## SrTiO<sub>3</sub> with an amorphous structure, reaction Sr-O + NH3 → Sr-NH2 + H-O of one molecule with one Sr-O bond, at one 2.54 Å bond picked for a low transition state, with the attacked Sr bonded to 6 O, and the leaving O to 1 Ti and 3 Sr at angles of 98°, 109° and 133° to the bond, at the transition state
r2SCAN+rVV10 results
remark: a learned potential made the glass; other bonds change too; the attacked bond doesn't fully break
imaginary vibrational frequency with the remaining glass atoms frozen: 734 cm^-1
d(Sr–O) between the attacked and leaving atoms: 2.64 Å
Sr–N_mol distance at the attacked Sr: 2.78 Å
distance between the attacking molecule's nitrogen and the transferring hydrogen: 1.38 Å
distance of the transferred hydrogen atom from the leaving oxygen atom: 1.17 Å

## Zn<sub>2</sub>SiO<sub>4</sub> with an amorphous structure, reaction Zn-O + H2 → Zn-H + H-O of one molecule with one Zn-O bond, one representative 1.94 Å bond, the attacked zinc having 4 O neighbours and the leaving O having 1 Si and 2 Zn neighbours at 101° and 134° from the bond, at the transition state
r2SCAN+rVV10 results
remark: a learned potential made the glass; other bonds change too; reducing the cations instead may be far more favourable
imaginary vibrational frequency with the remaining glass atoms frozen: 457 cm^-1
d(Zn–O) between the attacked and leaving atoms: 2.58 Å
separation between the Zn under attack and the incoming molecule's attacking H: 1.69 Å
H(attacking)–H(transferred) distance: 1.04 Å
distance of the transferred hydrogen atom from the leaving oxygen atom: 1.17 Å

## organosilicate glass (SiCOH) in porous form (methyl:Si = 2:3, cell formula Si<sub>27</sub>C<sub>18</sub>O<sub>45</sub>H<sub>54</sub>), reaction Si-CH3 + H2S → Si-SH + CH4 of one molecule with one Si-CH3 bond, transition-state structure for one Si–C bond (initially 1.84 Å) chosen for its low-lying TS, where the attacked Si has 3 O and 1 C neighbors and the leaving C has 3 H and 1 Si, at 111°, 111° and 111° to the bond
r2SCAN+rVV10 results
remark: the glass is a bond-switching model
imaginary vibrational frequency with the remaining glass atoms frozen: 603 cm^-1
d(Si–C) between the attacked and leaving atoms: 2.18 Å
Si–S_mol distance at the attacked Si: 2.61 Å
distance between the attacking molecule's sulfur and the transferring hydrogen: 1.85 Å
distance of the transferred hydrogen atom from the leaving carbon atom: 1.27 Å

## a-SiO<sub>2</sub> (normal density, bond-switching model), reaction Si-O + H2 → Si-H + H-O of one molecule with one Si-O bond, at the transition state of one 1.64-Å bond, selected as giving a low product energy, whose attacked Si carries 4 O and whose leaving O carries 2 Si set at 143° to the bond
r2SCAN+rVV10 results
remark: the glass is a bond-switching model
imaginary vibrational frequency with the remaining glass atoms frozen: 1078 cm^-1
d(Si–O) between the attacked and leaving atoms: 1.93 Å
separation between the Si under attack and the incoming molecule's attacking H: 1.65 Å
H(attacking)–H(transferred) distance: 1.06 Å
distance of the transferred hydrogen atom from the leaving oxygen atom: 1.17 Å